compound, case, theory, remark, result
decomposition of surface-bound RuH(PF₃) to surface-bound RuH and PF₃ on aluminum-terminated RuAl(100), -, harmonic transition-state theory on RPBE//rev-vdW-DF2, -, "200 °C forward rate constant, log10(k/s⁻¹) -4.7; 300 °C forward rate constant, log10(k/s⁻¹) -1.5; 400 °C forward rate constant, log10(k/s⁻¹) 0.7"
amorphous SiO2 with 4.1 OH per nm², "reaction O-H* + SiMe3(NEt2) → O-SiMe3* + HNEt2 (SiMe3(NEt2) = (diethylamino)trimethylsilane), 1.45 nm² cell, gas at 10 Pa", transition-state theory on rev-vdW-DF2//r²SCAN+rVV10, this method missed its lab check on sticking probabilities; one patch of a glass that a learned potential made; the adsorbed and transition states count from slightly different forms of the surface; the reference surface relaxed to a lower form; the slab has a lower form, "log10 of the net turnover frequency in s⁻¹ at 150 °C, neglecting competing reactions 2.2; log10 of the net turnover frequency in s⁻¹ at 250 °C, neglecting competing reactions 1.2; log10 of the net turnover frequency in s⁻¹ at 350 °C, neglecting competing reactions 0.5; log10 of the net turnover frequency in s⁻¹ at 450 °C, neglecting competing reactions 0.0"
aqueous [GeCl₄(OH)₂]²⁻ ion, singlet with an octahedral ligand arrangement, ωB97M-V/SMD//B3LYP-D4 with no outer waters, -, intrinsic atomic orbital partial charge on germanium 1.24 e; mean partial charge per chlorine ligand in the intrinsic atomic orbital basis -0.56 e; ⟨q_IAO⟩ of the OH ligands -0.51 e; IAO charge on the most positive H 0.382 e
uncovered W(110) surface, "reaction MoCl4* → MoCl3* + Cl* (further dissociation; following MoCl5 → MoCl4* + Cl*; the grafted Mo is bonded to four W of the surface), lateral cell area of 1.13 nm²", RPBE//r²SCAN+rVV10, not checked against measurements; a structure isn't fully relaxed, reaction energy (negative = exothermic) 0.01 eV
zinc blende Al0.67Sc0.33N with Lu on 8.33% of the cation sites, "stress-free, one quasi-random Al28Sc16Lu4N48 cell", r²SCAN+rVV10, not checked against measurements, energy above the wurtzite phase 130.3 meV per formula unit
fcc Rh(100) surface covered by a thin TaN layer quenched from the melt, "layer areal density 43 atoms/nm², average of 2 samples, 116 Å² in-plane cell", LAK + Boltzmann transport, the same calculation in r2SCAN missed its lab check; a learned potential made the layer, "1 - p (0 for a specular surface) 0.775; excess resistivity × film thickness per surface, thick-film limit 5.11 μΩ cm nm"
gas-phase dissociative ionization e⁻ + SiMeCl → SiCl⁺ + CH3 + 2 e⁻, -, CCSD(T)//ωB97X-D3(BJ), not checked against measurements, thermodynamic threshold (T = 0 K) 10.41 eV
gas-phase reaction H2O + Si(CH3)(OSiH3)3 → CH4 + Si(OH)(OSiH3)3, second reactant: a molecular model of a methyl; surface modeled: a low-k organosilicate, PW6B95-D3(BJ)//ωB97X-D3(BJ), not checked against measurements, enthalpy change from reactants to products at 298 K -105.0 kJ mol⁻¹